DFT-r2SCAN predicts that PbNaBrF₂ [P4mm] has a 6s-projected electron count per Pb site in the occupied bands of 1.9, a band center ε_6s − E_VBM of occupied Pb states of -5.26 eV, a 6p-projected electron count per Pb site in the occupied bands of 0.8, a band center ε_6p − E_VBM of occupied Pb states of -2.88 eV, a 4p-projected electron count per Br site in the occupied bands of 5.5 and a band center ε_4p − E_VBM of occupied Br states of -0.80 eV.